Formula, Case, Theory, Remark, Result
"p(2×1)-O/Mo(110) (0.5 ML, threefold hollow)", "Cl atom (in Cl3Ti; bonded to Ti) of the adsorbed product of the step TiCl4 → TiCl3* + Cl*, adsorption density 0.89 nm⁻²", r²SCAN ΔSCF on r²SCAN+rVV10 geometries, not checked against measurements; the product may have lower forms, "chemical shift of the chlorine 2p3/2 binding energy relative to chlorine bonded to titanium in TiCl4 vapour, corrected by adding the work function of the adsorbate-free surface -2.61 eV; Cl 2p3/2 binding-energy shift excluding final-state relaxation, relative to Cl bound to Ti in gaseous TiCl4 and aligned to the vacuum level by adding the adsorbate-free work function -0.60 eV; final-state relaxation contribution to the Cl 2p3/2 chemical shift from chlorine bonded to titanium in the free TiCl4 molecule, vacuum-referenced by adding the adsorbate-free surface's work function -2.01 eV"
pristine α-Al2O3(0001), "Cl atom (bonded to Mo; one of 2 alike) of intact adsorbed MoOCl4, adsorption density 0.73 nm⁻²", HSE06 ΔSCF on r²SCAN+rVV10 geometries, "not checked against measurements; partly dissociated, with a bond stretched by over 18%; a bond of the surface opens; less sure, as electrons probably drifted into a level that the hole pulls down; a charge-transfer final state, so the main line may lie higher", chemical shift ΔE_b of the chlorine 2p3/2 binding energy relative to chlorine bonded to molybdenum in MoOCl4 vapour -1.45 eV
"hydroxylated α-cristobalite SiO2(101) (single silanols, 4.9 OH/nm²)", "Cl atom (in ClH3MoO3; bonded to Mo) of the adsorbed product of the step O-MoCl2(OH)2* + H2O → O-MoCl(OH)3* + HCl (earlier: MoCl5 binds at O-H and loses Cl as HCl, then H2O replaces the grafted group's Cl with OH, releasing HCl (twice)), adsorption density 0.61 nm⁻²", PBEsol ΔSCF on r²SCAN+rVV10 geometries, not checked against measurements; the product may have lower forms, chemical shift ΔE_b of the chlorine 2p3/2 binding energy relative to chlorine bonded to hydrogen in HCl vapour -3.33 eV
"OH-terminated m-HfO2(-111) (terminal OH: 2.3 nm⁻², bridging OH: 2.3 nm⁻²)", "Cl atom (bonded to Si; accepting an H bond from O) of intact adsorbed Si(nPr)Cl3, adsorption density 0.76 nm⁻²", HSE06 ΔSCF on r²SCAN+rVV10 geometries, "not checked against measurements; at best metastable, as a reacted form is lower", core-level Cl 2p3/2 binding-energy shift (relative to Cl bonded to Si in gaseous Si(nPr)Cl3) -2.10 eV
"O-precovered Ru(0001) (0.25 ML, hcp sites, 2×2)", "Cl atom (bonded to 3 Ru of the surface) of reacted ClF3 (split into Cl (on Ru) and 3 × F (on Ru)), adsorption density 0.99 nm⁻²", PBEsol ΔSCF on r²SCAN+rVV10 geometries, not checked against measurements; other products may be lower, "ΔBE(Cl 2p3/2) vs. Cl bonded to 3 F in gas-phase ClF3, after adding the work function Φ of the adsorbate-free surface -8.58 eV"
"clean NiSi(010) (Pnma setting, b the shortest axis)", "Cl atom (in Cl4Si2; bonded to Si, and to Ni of the surface) of reacted Si2Cl6 (split into Cl4Si2 (on Ni and Si) and 2 × Cl (on Si)), adsorption density 0.89 nm⁻²", r²SCAN ΔSCF on r²SCAN+rVV10 geometries, "not checked against measurements; the thin slab distorts; the surface is metastable, as it has a lower form; other products may be lower", "chemical shift of the chlorine 2p3/2 binding energy relative to chlorine bonded to silicon in Si2Cl6 vapour, corrected by adding the work function of the adsorbate-free surface -2.69 eV; Cl 2p3/2 binding-energy shift excluding final-state relaxation, relative to Cl bound to Si in gaseous Si2Cl6 and aligned to the vacuum level by adding the adsorbate-free work function -0.21 eV; final-state relaxation contribution to the Cl 2p3/2 chemical shift from chlorine bonded to silicon in the free Si2Cl6 molecule, vacuum-referenced by adding the adsorbate-free surface's work function -2.48 eV"
pristine β-Si3N4(0001), "Cl atom (bonded to Al) of intact adsorbed AlCl3, adsorption density 0.67 nm⁻²", r²SCAN ΔSCF on r²SCAN+rVV10 geometries, "not checked against measurements; the surface is metastable, as it has a lower form; at best metastable, as a reacted form is lower", chemical shift ΔE_b of the chlorine 2p3/2 binding energy relative to chlorine bonded to aluminum in AlCl3 vapour -0.97 eV; Cl 2p3/2 initial-state shift vs. Al-bound Cl in AlCl3(g) 0.16 eV; final-state contribution to the Cl 2p3/2 core-level shift relative to Cl bonded to Al in gas-phase AlCl3 -1.13 eV
"Si(100)-(2×1), with one NH2 and one H on each dimer, and every NH2 on the same side of the row", "Cl atom (bonded to Al; one of 3 alike) of intact adsorbed AlCl3, coverage 0.85 per nm²", HSE06 ΔSCF on r²SCAN+rVV10 geometries, not checked against measurements, chemical shift ΔE_b of the chlorine 2p3/2 binding energy relative to chlorine bonded to aluminum in AlCl3 vapour -3.07 eV